Calculated properties

trigonal Li2BiGaO4 (No. 164); LDA; formation enthalpy -1.75 eV per atom